unsupported 6-cation-layer ZrO2 (100) slab cleaved from the antipolar Pbca phase, indexed on a 10.1 × 5.3 × 5.1 Å cell, at -3% biaxial strain, bare by one-shot HSE06 on r2SCAN+rVV10 orbitals and geometries (remark: not checked against measurements; it may have no barrier to the lower form; only metastable; the k-mesh can miss a band edge) => EA (bulk band edge, higher-vacuum-level surface) 3.19 eV, electron affinity from the bulk CBM at the surface with the lower vacuum level 3.16 eV